First-principles data

Compound  Functional  Raman shift Δν̃ of the most intense peak [cm^-1]  % of total integrated Raman intensity in the dominant peak  Raman scattering efficiency S of the strongest mode [×10⁻⁹ per cm per sr]  Raman efficiency (total) [×10⁻⁹ per cm per sr]  Mean optical dielectric constant
tetragonal niobium oxide phosphate  DFT (r2SCAN)  766  56  970  1700  3.81